Calculated properties

* P63mc 4H-SiC with 2.78% Mn occupancy of the Si sublattice (1.3×10²¹ cm⁻³), neutral dopants periodically arranged on quasi-cubic sites (4 C neighbors, symmetry 3m), undoped lattice constants from r2SCAN, SOC omitted: LAK on r²SCAN geometries (remark: not checked against measurements; another form is close in energy, and other methods may prefer it; the conduction band edge is ill-defined) shift on doping of the fourth-lowest level into which the conduction band edge splits (minority spin) 0.238 eV, spectral weight of the fourth-lowest level into which the conduction band edge splits (minority spin) 23 %, shift on doping of the fifth-lowest level into which the conduction band edge splits (minority spin) 0.721 eV, spectral weight of the fifth-lowest level into which the conduction band edge splits (minority spin) 10 %
* 4H-SiC (P63mc) with Zn on 6.25% of the Si sites (3.0×10²¹ cm⁻³), periodic array of neutral dopants, site beside 4 C (hexagonal), at the undoped r2SCAN lattice, site symmetry 3m, no spin-orbit coupling: HSE06 on r²SCAN geometries (remark: not checked against measurements; another form is close in energy, and other methods may prefer it; its carriers are neither clearly free nor bound) shift on doping of the fourth-lowest level into which the conduction band edge splits (minority spin) 0.664 eV, spectral weight of the fourth-lowest level into which the conduction band edge splits (minority spin) 9 %